1. NbCo (P2/m, #10): r2SCAN density 9.085 g/cm³, mean distance to the nearest neighbour 2.585 Å, lattice constant a 4.647 Å, lattice constant b 2.739 Å, lattice constant c 6.814 Å, β of the conventional cell 106.2 °
2. rutile VO2: PBEsol density 4.762 g/cm³, mean distance to the nearest neighbour 1.907 Å, lattice constant a 4.540 Å, lattice constant c 2.807 Å, mean distance from the V site to its 6 nearest neighbours 1.911 Å; vs lab value: density 4.65 g/cm³ (C4 (rutile type)), a = 4.54 Å (rutile, X-ray diffraction)